BLYP predicts that the Nb-V compound NbV3 (Fm-3m) has a density of states within about 0.4 eV of the Fermi level of 1.694 states/eV per atom and an energy of mixing from V and Nb in the Im-3m structure of 48.13 meV/atom. PW91 gives InW3 (Fm-3m) a density of states within about 0.4 eV of the Fermi level of 0.828 states/eV per atom.